DFT results

Q: What does rev-vdW-DF2//r2SCAN+rVV10 give for the reaction BuSH → SBu* + H* (by S-H scission; BuSH = butanethiol) on hydroxylated h-La₂O₃(0001) with 10.0 OH nm⁻² (in-plane cell area 1.20 nm²) (remark: not checked against measurements; the slab has a lower form; the surface has many forms, and lower ones may exist)?
A: The reaction energy (from the separated reactants to the adsorbed products) is -1.10 eV.

Q: What does optB88-vdW//rev-vdW-DF2 give for the reaction Co(C2H5)Cl* + H* → CoCl* + C2H6* on Al/Co-terminated CoAl(110) (remark: this method puts whole depositions too far uphill; the program warned about an electronic state)?
A: The reaction energy (each species adsorbed separately) is -0.12 eV.

Q: What does optB88-vdW//r2SCAN+rVV10 give for the reaction PhNMe2 → C8H10N* + H* (by C-H scission, with the H going to the surface's N; PhNMe2 = N,N-dimethylaniline) on pristine TiN(100) (in-plane cell area 1.16 nm²) (remark: not checked against measurements)?
A: The reaction energy (from the separated reactants to the adsorbed products) is -0.15 eV.

Q: What does rev-vdW-DF2 give for the reaction SiHF* → SiF* + H* on W(110) (remark: not checked against measurements)?
A: The reaction energy (each species adsorbed separately) is -0.46 eV.

Q: What does r2SCAN+rVV10//rev-vdW-DF2 give for the reaction SiCl2CH3* → CH3* + SiCl2* on Cu(111) (remark: not checked against measurements)?
A: The reaction energy (each species adsorbed separately) is 0.86 eV.

Q: What does r2SCAN+rVV10//rev-vdW-DF2 give for the reaction HBr* + O* → OH* + Br* on Mo(110) (remark: not checked against measurements)?
A: The reaction energy (each species adsorbed separately) is -1.61 eV.

Q: What does rev-vdW-DF2 give for the reaction CH2CCH* → CH2* + CHC* on Si-terminated MnP-type RhSi(011) (axes b < a < c) (remark: not checked against measurements)?
A: The reaction energy (each species adsorbed separately) is 0.69 eV.

Task: estimate the RPBE//rev-vdW-DF2 result for the reaction SiCl2CH2CHCH2* → CH2CHCH2* + SiCl2* on Co/Si-terminated CoSi(100) (remark: not checked against measurements).
Answer: reaction energy (each species adsorbed separately) 0.46 eV